First-principles data

## gas-phase oxidative addition MoHCp(CO)2 + CH3OH → MoH2(CH3O)Cp(CO)2
ωB97X-D3(BJ) results
activation entropy at 298 K and 1 bar (from separated reactants, singlet path): -172.3 J/(mol K)
zero-point contribution to the activation enthalpy (from separated reactants, singlet path): -6.1 kJ/mol

## the gas-phase abstraction Ti(CH3CH(CH3)O)4 + OH → Ti(CH3CH(CH2)O)(CH3CH(CH3)O)3 + H2O
ωB97X-D3(BJ) results
activation entropy at 298 K and 1 bar (from separated reactants, doublet path): -153.1 J/(mol K)
zero-point contribution to the activation enthalpy (from separated reactants, doublet path): -3.5 kJ/mol